With r²SCAN, we obtain for TaNbRe2 [Fm-3m] (no spin) a theoretical energy band gap of 0.0 eV.

With r2SCAN+rVV10, we obtain for K₃SI [Pm3̄m] a theoretical energy band gap of 2.1 eV.

With HSE, we obtain for disodium chromate [Cmcm] a theoretical energy band gap of 4.3 eV.

With evGW0, we obtain for MgBe3Si4N8 [P21] a theoretical energy band gap of 7.7 eV.

With HSE, we obtain for cubic zinc hexafluorozirconate a theoretical energy band gap of 8.7 eV.

Calculations on Tl2SeO3 [P-3m1] with r2SCAN+rVV10 yield a theoretical energy band gap of 2.6 eV.

Calculations on Li₃NO₄ [Pmn2₁] with HSE yield a theoretical energy band gap of 7.7 eV.

With r²SCAN, we obtain for Cs2HgSn [P1] a theoretical energy band gap of 0.6 eV.